Computed values

A neutral vacant nickel site (Va_Ni) in Rh3Ni (space group I4/mmm) (32-atom cell, Rh-rich) was studied in DFT (r2SCAN), where its formation energy equals 1.6 eV.